Simulation summary

crystal & symmetry & system & functional & result \\
\hline
AgAuS & P21/m & +2% biaxial strain in the (100) plane, other dimensions held & HSE06+D3(BJ) & calculated band gap 0.77 eV \\
SrAgF4 & I4/mcm & - & PBEsol & energy of formation -2.51 eV per atom \\
InBrI$_{2}$ & Cm & - & RPA@r2SCAN & energy of formation -0.83 eV per atom \\
Cu$_{2}$CoBr$_{4}$ & I-42m & - & PBEsol & volume 23.9 Å³ per atom \\